DFT results

tetragonal AlInNa2Se4 [I-4, #82] was studied in PET-OMAD-S (machine-learned potential), where its formation energy from the elements equals -0.88 eV/atom.
Within LDA, rhombohedral PbGa2Br6 [R3, #146] (remark: doubtful: it includes the strain energy of another functional's geometry) is found to have a formation energy from the elements of -1.03 eV/atom.
Within PBEsol, tetragonal Co2BaSi2 [I4/mmm, #139] is found to have a formation energy from the elements of -0.52 eV/atom.
Within HSE06, tetragonal Ti2ZrPb3O9 [P4mm, #99] is found to have a formation energy from the elements of -2.42 eV/atom.
Y2ScInN4 [Cmmm] was studied in PET-MAD-S 1.6 (machine-learned potential), where its formation energy from the elements equals -1.50 eV/atom.
Within PBEsol, orthorhombic PtPdTiZrSi2 [I212121, #24] is found to have a formation energy from the elements of -0.88 eV/atom.
tetragonal Pb2SnCGe2 [I-4m2, #119] was studied in HSE06, where its formation energy from the elements equals 0.74 eV/atom.
Within AM05, tetragonal Al5AgTi4 [P4/mmm, #123] is found to have a formation energy from the elements of -0.36 eV/atom.